First-principles data

formula & symmetry & method & electron effective mass m* [m0] \\
\hline
InNaK$_2$As$_2$ & Ibam & r2SCAN+rVV10 & 0.16 \\
Cs$_3$As$_2$Br$_6$Cl$_3$ & P$\bar{3}$m1 & r2SCAN+rVV10 & 0.39 \\
C2H8NNaO6P2 & P-1 & r2SCAN+rVV10 & 0.81 \\
NO$_2$BF$_4$ & P2$_1$/c & r2SCAN+rVV10 & 9.00 \\
Sn$_2$Zn$_2$SbP$_3$ & C2 & r2SCAN+rVV10 & 0.10 \\
C$_5$H$_4$N$_4$O & C2/c & r2SCAN+rVV10 & 2.50 \\
Rb$_{3}$MoO$_{4}$ & Pmn2$_{1}$, #31 & r2SCAN+U+rVV10 & 0.65 \\
Rh$_3$TlK$_2$F$_{12}$ & R$\bar{3}$m & DFT-r2SCAN & 6.20 \\
Ta$_2$GaF$_{11}$ & Ibam & DFT-r2SCAN & 3.80 \\
MnBiRbI$_6$ & P312 & r2SCAN+U+rVV10 & 1.10 \\
C$_4$H$_{10}$N$_4$Na$_2$O$_7$ & P$\bar{1}$ & r2SCAN+rVV10 & 11.00 \\
WFeO$_3$F$_2$ & Cmcm & r2SCAN+U & 2.00 \\
TcPrBaN$_4$ & P2$_1$/m & DFT-r2SCAN & 1.40 \\
RbOCN (rubidium cyanate) & Ima2 & DFT-r2SCAN & 0.57 \\
ZnCd$_2$Se$_3$ & Imm2 & r2SCAN+rVV10 & 0.11 \\
Ca2AlNbO6 & I4/m & DFT-r2SCAN & 1.50 \\
BaCd(SeO3)2 & Pnma & DFT-r2SCAN & 2.20 \\
C$_{10}$H$_{10}$N$_2$O$_4$ & P2$_1$/c & r2SCAN+rVV10 & 2.80 \\
AgCoSe$_2$O$_8$ & C2/m & r2SCAN+U & 1.90 \\
C$_{12}$H$_8$Cl$_6$O$_2$ & P$\bar{1}$ & r2SCAN+rVV10 & 12.00 \\
Ba3CrNp2O9 & P-3m1 & DFT-r2SCAN & 14.00 \\
Sr$_2$Sb$_2$O$_2$Te$_3$ & C2/m & r2SCAN+rVV10 & 0.32 \\
PbS$_2$H$_2$ & Pm & DFT-r2SCAN & 0.26 \\
MgGe(PO4)2 & C2/m & DFT-r2SCAN & 0.60 \\
ThCeCa$_2$N$_4$ & P2/m & DFT-r2SCAN & 9.00 \\
PON (phosphoryl nitride) & P3$_2$ & DFT-r2SCAN & 1.70 \\
PdSe$_2$Br$_6$ & P$\bar{1}$ & r2SCAN+rVV10 & 1.80 \\
Gd3Y5O12 & P1 & DFT-r2SCAN & 0.66 \\
MnSrBaS$_3$ & Pnma & r2SCAN+rVV10 & 0.70 \\
K$_2$SiS$_3$ (potassium metathiosilicate) & C2/m & r2SCAN+rVV10 & 0.87 \\
melilite-type MgBa$_2$Ge$_2$O$_7$ & - & DFT-r2SCAN & 0.43 \\
Sb3O6TeCl & Cm & r2SCAN+rVV10 & 0.95 \\